Computed values

Q³ α-cristobalite SiO2(101) surface (4.9 SiOH nm⁻²), band of the O-H stretch of weakly hydrogen-bonded OH bonded to Si (the lower in wavenumber of 2 such; one mode per cell) at the reacting site after the step O-SiMe3* + AlMe3 → O-AlMe2* + SiMe4 (earlier: SiMe3(NMe2) binds at O-H and loses NMe2 as HNMe2), in-plane cell area of 1.6 nm² / rev-vdW-DF2 (remark: the product may have lower forms) / average interatomic distance in the bonds that stretch 0.976 Å